DFT results

CuFeRh2F12 (space group P-1) was studied in DFT-PBEsol, where its maximum spin magnetic moment on a single atom equals 3.993 μB.
RbK2Mn2F7 (space group I4/mmm) was studied in PBE0 (remark: not the ground state), where its maximum spin magnetic moment on a single atom equals 4.255 μB.
CdMnSe2 (cadmium manganese selenide) (space group Pm) (+2% biaxial strain in the (100) plane) was studied in mBJ, where its maximum spin magnetic moment on a single atom equals 4.265 μB.
trirutile Ta2VO6 (spins ferromagnetic) was studied in PBE+U, where its maximum spin magnetic moment on a single atom equals 2.415 μB.
Co8InO13 (cobalt indium oxide) (space group R-3) was studied in DFT (r2SCAN), where its maximum spin magnetic moment on a single atom equals 2.690 μB.
Within DFT-PBEsol, Mn2OS (space group P21/m) (-1.6% biaxial strain in the (100) plane) is found to have a maximum spin magnetic moment on a single atom of 3.918 μB, an elastic strain energy of 4.144 meV per atom and a ⟨σ_∥⟩ (tension positive) of -3.002 GPa.
Within DFT (r2SCAN), YV2O6 (space group C2) is found to have a maximum spin magnetic moment on a single atom of 0.910 μB.
Within PBE+U, NaFe4V3O12 (sodium iron vanadium oxide) (space group P-1) is found to have a maximum spin magnetic moment on a single atom of 4.290 μB.
PtFe6Ge2O9 (space group I-42m) was studied in PBE+U, where its maximum spin magnetic moment on a single atom equals 3.740 μB.
Ca4Ni2O7 (space group Cmce) was studied in PBE+U, where its maximum spin magnetic moment on a single atom equals 1.220 μB.
Within LAK, TiMnO4 (titanium manganese oxide) (space group Cmmm) is found to have a maximum spin magnetic moment on a single atom of 2.859 μB.
Within DFT-PBE, Cs2RuCl6 (cesium ruthenium chloride) (space group Fm-3m) (+1.5% uniaxial strain along [001]) is found to have a maximum spin magnetic moment on a single atom of 1.231 μB.
VSeO5 (space group Pnma) (on the lattice of SnSeO5) was studied in DFT (r2SCAN), where its maximum spin magnetic moment on a single atom equals 0.927 μB.
Within DFT-PBEsol, Mn2HfTiO6 (manganese hafnium titanium oxide) (space group R3) (-1% biaxial strain in the (0001) plane) is found to have a maximum spin magnetic moment on a single atom of 4.439 μB.
Within hybrid DFT (HSE06), VNi2AlO6 (space group R3) is found to have a maximum spin magnetic moment on a single atom of 1.682 μB.
Ag3Co3MnO8 (silver cobalt manganese oxide) (space group R-3m) was studied in DFT (r2SCAN), where its maximum spin magnetic moment on a single atom equals 2.940 μB.